First-principles data

* nickel monoaluminide (NiAl) (Pm-3m), vacancy-mediated Ag diffusion, Al-site substitutional–vacancy pair, vacancy also on the Al site: RPBE on r2SCAN geometries (remark: the same calculation in r2SCAN missed its lab check) activation energy for diffusion with a frozen-in vacancy concentration 1.71 eV
* HfN (Fm-3m), Al migration by the vacancy mechanism, on Hf's site, paired with a vacancy of Hf: optB86b-vdW on r2SCAN geometries (remark: the same calculation in r2SCAN missed its lab check) activation energy for diffusion with a frozen-in vacancy concentration 4.09 eV